Simulation summary

r2SCAN gives the (1 0 0) face of Be2Sn2As3P (C2) (outermost layer half a layer of As, subsurface BeSn, from the bulk band edges) a CBM depth below vacuum of 4.25 eV.
PBE0 predicts that the V_O–H_i pair in cubic yttrium oxide (Ia-3) has a pair binding energy (energy cost of separating the pair) for V_O•• + H_i• ⇌ (V_O-H_i)••• of -0.49 eV, a pair binding energy (energy cost of separating the pair) for V_O× + H_i′ ⇌ (V_O-H_i)′ of 0.07 eV and a pair binding energy (energy cost of separating the pair) for V_O′ + H_i′ ⇌ (V_O-H_i)′′ of -0.12 eV.
HSE06 predicts that the (10-110) surface of TeSe2 (R-3m) (ending in Se over Te, from the bulk band edges) has an ionization potential (IP) of 5.45 eV.
HSE06 predicts that the point defect H_i in Ti2Ir2BiAs (Pm) has a transition level ε(+/-) measured from the VBM of 1.02 eV and a transition level ε(+/-) measured down from the CBM of 0.22 eV.
HSE06 gives the point defect V_Sn in MgBeSn2P4 (I-4) (2d site at (0, 0.5, 0.75)) (remark: further charges may be stable) a transition level ε(2+/0) measured from the VBM of 0.25 eV and a transition level ε(2+/0) measured down from the CBM of 1.62 eV.
r²SCAN+rVV10 with HSE06 band edges predicts that the point defect Hg_Se in Hg3Se2Cl2 (I213) (growth conditions most conducive to defect formation) has a ΔH_f (E_F = E_VBM + E_g/2) of 0.84 eV.
r2SCAN gives the (11-20) surface of ZnHf(SO4)3 (R3c) (ending in 4 O over S and S) an occupied surface-state energy relative to the VBM of 1.86 eV and a scalar surface stress ½ Tr f (positive if tensile) of 0.7 N/m.
r²SCAN with HSE06 band edges gives the point defect C_N in ScAl7N8 (Cm) (4b position, fractional coordinates 0.03, 0.26, 0.18) (remark: further charges may be stable) a zero-phonon line (ZPL) for electron capture at q = 0 of 2.72 eV, a d_FC (electron capture, initial charge state 0) of 0.72 eV, an avg. phonon energy (e⁻ capture at q = 0) of 69 meV, a lower bound on the HR factor for electron capture at charge 0 of 10.4, a classical electron capture barrier ΔE_b (initial charge 0) of 1.41 eV and an emission maximum assuming radiative electron capture by a center of charge 0 of 2.01 eV.
r²SCAN+rVV10 with HSE06 band edges predicts that Sb on Sn's site in Bi3InSn2Se8 (C2/m) (in the growth that favours it most) has a charge-state +1 formation energy (E_F at the VB maximum) of -0.50 eV and a charge-state 0 formation energy (E_F at the VB maximum) of 0.15 eV.
r2SCAN predicts that the (10-10) surface of NdNiAl (P-62m) (ending in Nd over Ni) has a surface formation energy of 1.35 J/m2.
r²SCAN with HSE06 band edges predicts that the point defect V_In in CuAu-type InGaP2 has a transition level ε(3+/+) measured from the VBM of 0.32 eV, a transition level ε(3+/+) measured down from the CBM of 1.44 eV, a transition level ε(+/2-) measured from the VBM of 0.89 eV, a transition level ε(+/2-) measured down from the CBM of 0.87 eV, a transition level ε(2-/3-) measured from the VBM of 1.15 eV and a transition level ε(2-/3-) measured down from the CBM of 0.60 eV.
r²SCAN with HSE06 band edges predicts that the point defect Si_C in 3C-silicon carbide (F-43m) has a zero-phonon line (ZPL) for electron capture at q = +1 of 1.65 eV, a d_FC (electron capture, initial charge state +1) of 0.28 eV, an avg. phonon energy (e⁻ capture at q = +1) of 87 meV, a lower bound on the HR factor for electron capture at charge +1 of 3.2, a classical electron capture barrier ΔE_b (initial charge +1) of 1.70 eV and an emission maximum assuming radiative electron capture by a center of charge +1 of 1.37 eV.
HSE06 predicts that the point defect O_Cl in Na3OCl (Pm-3m) has a transition level ε(0/-) measured from the VBM of 1.43 eV and a transition level ε(0/-) measured down from the CBM of 2.15 eV.
HSE06 predicts that Al on Sn's site next to Zn on Sn's site in rutile SnO2 (P42/mnm) (remark: the host may rearrange around Al_Sn–Zn_Sn(0)) has a pair binding energy (energy cost of separating the pair) for neutral pair from neutral constituents of 1.25 eV.
r2SCAN gives the (110) surface of Ba5Ag2 (C2/c) (ending in Ba over Ag) a scalar surface stress ½ Tr f (positive if tensile) of 0.2 N/m.
r²SCAN with HSE06 band edges gives Co on Hf's site in perovskite SrHfS3 (Pnma) a number of unpaired electrons (q = +3) of 4, a number of unpaired electrons (q = +2) of 3, a number of unpaired electrons (q = -2) of 3 and a number of unpaired electrons (q = -3) of 2.
r²SCAN with HSE06 band edges predicts that the point defect Al_Ti in rhombohedral barium titanate has a transition level ε(0/-) measured from the VBM of 0.78 eV and a transition level ε(0/-) measured down from the CBM of 3.18 eV.
r²SCAN with HSE06 band edges predicts that the point defect Te_Zn in ZnBe3Te4 (P-43m) has a transition level ε(-/2-) measured from the VBM of 1.79 eV and a transition level ε(-/2-) measured down from the CBM of 0.93 eV.
HSE06 predicts that the point defect Sr_Mg in strontium magnesium molybdate (I4/m) has a transition level ε(4+/0) measured from the VBM of 0.98 eV and a transition level ε(4+/0) measured down from the CBM of 2.56 eV.
r²SCAN with HSE06 band edges gives the point defect In_Sn in Ba3Sn2 (P43212) a zero-phonon line (ZPL) for hole capture at q = -1 of 0.41 eV, a Franck–Condon shift for hole capture at charge -1 of 0.05 eV, an emission peak energy for radiative hole capture in charge state -1 of 0.36 eV and a 300 K emission peak width (FWHM) for capture of a VBM hole by the -1 charge state of 0.12 eV.
r2SCAN gives the point defect H_i in monoclinic hafnium oxide a transition level ε(+/-) measured from the VBM of 3.25 eV.
r²SCAN with HSE06 band edges predicts that K vacancy in K2TeO3 (P-3) (site 1b at 0 0 0.5) (remark: further charges may be stable) has a number of unpaired electrons (q = 0) of 1 and a number of unpaired electrons (q = -1) of 0.00.
r2SCAN predicts that Cu2MgMn3O8 (P4332) has a Mn–O nearest-neighbor distance of 1.90 angstrom, a Cu–O nearest-neighbor distance of 1.98 angstrom and a Mg–O nearest-neighbor distance of 2.07 angstrom.
r²SCAN+rVV10 with HSE06 band edges gives F on Te's site in K2Te (Fm-3m) (in the growth that favours it most) a charge-state +1 formation energy (E_F at the VB maximum) of -0.63 eV, a charge-state 0 formation energy (E_F at the VB maximum) of 1.44 eV and a charge-state -1 formation energy (E_F at the VB maximum) of 4.45 eV.